- rhombohedral Hf3Zr2CN4 [R3m, No. 160]: r²SCAN density of states within about 0.4 eV of the Fermi energy 0.275 states/eV per atom
- monoclinic MgLa2Y [C2/m, No. 12], neutral Mg antisite on the Y site (Mg_Y), 32-atom cell, from the pure elements: optPBE-vdW (remark: doubtful: it includes the strain energy of another functional's geometry) E_f 0.17 eV
- SiSn [P2/m], neutral Sn vacancy (next to 3 Si and 1 Sn), 24-atom cell, Sn-rich: N12 (remark: doubtful: it includes the strain energy of another functional's geometry) E_f 1.01 eV
- rhombohedral KAg2AlF6 [R-3, No. 148], Ca on the K site (Ca_K), 1 in 4: r²SCAN theoretical maximum gap around the Fermi energy 2.497 eV, theoretical gap between the highest occupied and lowest unoccupied levels 0.000 eV
- Sc3Rh2, thin (0001)-oriented layer, about 11 Å thick: HSE vacuum work function 2.84 eV
- MgCd2SSe2 [P3m1]: r²SCAN hole conductivity effective mass (directional harmonic mean) 0.577 m_0
- CdSiP2 chalcopyrite: LDA average volume per atom 20.5 Å^3/atom
- (001)-oriented orthorhombic ScAgSe2 surface [P212121, No. 19], 13.1 Å film: HSE theoretical smallest direct gap 1.872 eV
- orthorhombic In2NP [Pmm2, No. 25], S on the N site (S_N) (site 2 of 2), 1 in 6: HSE theoretical gap between the highest occupied and lowest unoccupied levels 0.000 eV
- Sc3In2AlN6 [P-3m1], P substituting for N (site 3 of 3), 1 in 18: r²SCAN cell length a 3.242 Å, cell parameter along the c axis 15.56 Å, average distance from the impurity site to the 6 nearest atoms 2.461 Å, relative change in volume per atom 4.077 %
- La3Ni4Ga2 [C2/m], Cd substituting for Ga, 1 in 6: HSE density of states within about 0.4 eV of the Fermi energy 0.577 states/eV per atom
- cubic Pt7Cu [Fm-3m, No. 225]: LDA+SOC density of states within about 0.4 eV of the Fermi energy 1.067 states/eV per atom